DFT results

Sr2SmIn (space group Fm-3m) by PET-OMat-S (machine-learned potential) → formation energy 0.02 eV per atom
WMo3S7Se (space group P3m1) by LDA (remark: doubtful: it includes the strain energy of another functional's geometry) → formation energy -1.03 eV per atom